Q: What does DFT-LDA give for a 5-layer stack of MoS2 in AbA CaC BcB CbC BaB stacking (registry given bottom first, anions in caps) (remark: not checked against measurements)?
A: The ΔV (electrostatic potential averaged over atomic sites, layer 2 − layer 1, counted from the bottom) is 96.1 mV, the ΔV (electrostatic potential averaged over atomic sites, layer 3 − layer 2, counted from the bottom) is 80.6 mV, the ΔV (electrostatic potential averaged over atomic sites, layer 4 − layer 3, counted from the bottom) is 0.0 mV and the ΔV (electrostatic potential averaged over atomic sites, layer 5 − layer 4, counted from the bottom) is -93.8 mV.